First-principles data

Compound  Symmetry  Theory  Bandgap (r2SCAN, SOC not included) [eV]
Ba2HfS4  P21/m  DFT-r2SCAN  2.90